Simulation summary

## Ca2CrN3 in P-1, Mg substituting for Ca (site 1 of 2), 1 in 12
r2SCAN results
lattice constant a: 5.519 Å
length of lattice vector b: 5.693 Å
unit-cell parameter c: 6.275 Å
average distance from the impurity site to the 6 nearest atoms: 2.410 Å
volume change per atom: -1.435 %

## VMoTe4 in P-3m1, Sb dopant on a vanadium site, 1/6 substitution
r2SCAN+rVV10 results
lattice constant a: 3.611 Å
average distance from the impurity site to the 6 nearest atoms: 2.977 Å
volume change per atom: 2.225 %

## Pd5Pt in P-6m2
r2SCAN results
lattice constant a: 2.735 Å
unit-cell parameter c: 13.94 Å

## GaP, Se dopant on a Ga site, doped with 3.7% selenium
r2SCAN results
lattice constant a: 5.469 Å
average distance from the impurity site to the 4 nearest atoms: 2.544 Å
volume change per atom: 0.962 %

## Fr2N2Br in C2/m
r2SCAN results
lattice constant a: 8.466 Å
length of lattice vector b: 5.038 Å
unit-cell parameter c: 9.428 Å
crystal density: 4.970 g/cm³
average nearest-neighbour interatomic distance: 2.480 Å
∠(a, c) of the conventional cell: 113.0 deg

## Al3InN3As in Pm, Se dopant on an As site, 1/4 substitution
r2SCAN results
lattice constant a: 5.412 Å
length of lattice vector b: 3.380 Å
unit-cell parameter c: 6.200 Å
average distance from the impurity site to the 4 nearest atoms: 2.462 Å
volume change per atom: 0.798 %

## Cu6Zn3Sn3S8Se4 in Cm, P substituting for Se (site 4 of 4), 25% P
r2SCAN results
lattice constant a: 7.781 Å
length of lattice vector b: 7.663 Å
unit-cell parameter c: 17.05 Å
average distance from the impurity site to the 4 nearest atoms: 2.319 Å
volume change per atom: -1.039 %

## WTaN in P4/nmm
r2SCAN results
lattice constant a: 3.080 Å
unit-cell parameter c: 7.854 Å
crystal density: 16.88 g/cm³
average nearest-neighbour interatomic distance: 2.194 Å
shortest interatomic contact: 2.189 Å

## Pt2PdSb2 in R-3m, Ga dopant on a Sb site, 1/14 substitution
r2SCAN results
lattice constant a: 4.004 Å
unit-cell parameter c: 21.36 Å
average distance from the impurity site to the 6 nearest atoms: 2.592 Å
volume change per atom: -0.947 %

## InPdPtLa in R3m
r2SCAN results
lattice constant a: 4.643 Å
unit-cell parameter c: 14.36 Å
crystal density: 10.32 g/cm³
average nearest-neighbour interatomic distance: 2.828 Å
shortest interatomic contact: 2.754 Å

## Ga3InPAs3 in R3m
r2SCAN results
lattice constant a: 4.045 Å
unit-cell parameter c: 39.81 Å

## HgCu2SiS4 in Pmn21, Tl dopant on a Hg site, 1/4 substitution
r2SCAN results
lattice constant a: 7.731 Å
length of lattice vector b: 6.426 Å
unit-cell parameter c: 6.285 Å
average distance from the impurity site to the 4 nearest atoms: 2.783 Å
volume change per atom: 1.554 %